Simulation summary

In the lab, undoped B6P (boron carbide type, R-3m) shows a band gap of 3.3 eV (300 K, indirect, E perpendicular to c, optical absorption). With r2SCAN0, we obtain for a neutral B-on-P antisite in B6P [R-3m] (28-atom cell) (remark: doubtful: a missing or small moment may come from starting with too little spin, or none) a calculated largest energy gap near the Fermi level of 3.122 eV, a total magnetization of the cell of 0.000 Bohr magnetons and a largest atomic spin magnetic moment of 0.000 Bohr magnetons.
With PBE, we obtain for CoNiAl2 [Pmma, orthorhombic] (remark: doubtful: it includes the strain energy of another functional's geometry) a heat of formation of -0.6 eV per atom.
With MACE-MPA-0+D3(BJ) (machine-learned potential), we obtain for Cd2Zn2TeSe3 [Fmm2] an incompressibility of 51 GPa.
With r2SCAN, we obtain for In_Pb in ordered PbHf0.5Ti0.5O3 [I4mm, tetragonal] (1 of 8 replaced) a lattice parameter along the a axis of 5.662 Å, a c lattice constant of 8.345 Å, an avg. dopant–NN distance (8 neighbors) of 2.651 Å and a relative change in volume per atom of 0.004 %.
With PW91, we obtain for the (010) surface of HfZrSi2 [Pmc21] (5.3 Å film) (remark: doubtful: it includes the strain energy of another functional's geometry) a surface energy of 2.2 J/m2.
Calculations on the (010) facet of Pb2O3 (lead sesquioxide) [P21/c, monoclinic] (5.8 Å thick layer) with LDA yield a calculated lowest direct bandgap of 1.203 eV.
With r2SCAN, we obtain for Ru_In (site 4 of 5) in In5N2P3 [Cm, monoclinic] (1 of 15 replaced) a substitution energy of 0.3 eV.
With rSCAN, we obtain for the (010) facet of ordered Cd0.75Zn0.25Se [Cm, monoclinic] (4.2 Å thick layer) (remark: doubtful: it includes the strain energy of another functional's geometry) a surface energy of 0.3 J/m2.
Calculations on N_i^{0} in ordered Sc0.8Al0.2N [C2/m, monoclinic] (30-atom supercell, referenced to the pure elements) with PBEsol yield a ΔEf of 2.9 eV.
With PBEsol, we obtain for a neutral Zr-on-Ru antisite in B2 ZrRu [Pm-3m] (32-atom cell) an average outward relaxation of the first-neighbor shell around the defect of 0.052 Å and a max. displacement of host atoms of 0.052 Å.
Calculations on V_Cu^{0} in Na2Cu2TeO6 [C2/m, monoclinic] (33 atoms/cell) with PBEsol yield a total magnetization of the cell of 1 Bohr magnetons and a largest atomic spin magnetic moment of 0.519 Bohr magnetons.
With PBE, we obtain for the (010) facet of YSc2N3 [Immm, orthorhombic] (7.0 Å thick layer) an electron affinity χ of 3.1 eV.